DFT results

rhombohedral Au4AgZn2Al [R-3m, rhombohedral], neutral missing Au atom (v(Au)) (8-fold site), supercell size: 32 atoms by r²SCAN+D4 -> electronic density of states near the Fermi level (within about 0.4 eV) 0.265 states/eV per atom
Zr2AuZn [P4/mmm] by HSE06 -> electronic density of states near the Fermi level (within about 0.4 eV) 0.737 states/eV per atom
orthorhombic Mo3NiB3 [Cmcm, orthorhombic], substitutional Ta impurity at the Mo site (Ta(Mo)) (15-fold site), site fraction 1/18 by PBEsol -> electronic density of states near the Fermi level (within about 0.4 eV) 0.374 states/eV per atom
tetragonal Nb2VAu2 [I4/mmm, tetragonal], neutral Nb on the Au site (Nb(Au)), supercell size: 25 atoms by r²SCAN+SOC -> electronic density of states near the Fermi level (within about 0.4 eV) 0.775 states/eV per atom
hexagonal RuIr3Co3 [P63/m, hexagonal] by HSE06 -> electronic density of states near the Fermi level (within about 0.4 eV) 0.485 states/eV per atom, spin polarization near the Fermi level 2.30 %, max. atomic spin moment ms 2.243 Bohr magnetons
triclinic Y6Si2SbTe3 [P-1, triclinic] by r2SCAN -> electronic density of states near the Fermi level (within about 0.4 eV) 0.231 states/eV per atom
trigonal Ti4In2CO [P-3m1, trigonal] by AM05 -> electronic density of states near the Fermi level (within about 0.4 eV) 0.561 states/eV per atom
fluorite-type PtSn2 [Fm-3m], Y substituting for Pt, 1 in 8 by HSEsol -> electronic density of states near the Fermi level (within about 0.4 eV) 0.333 states/eV per atom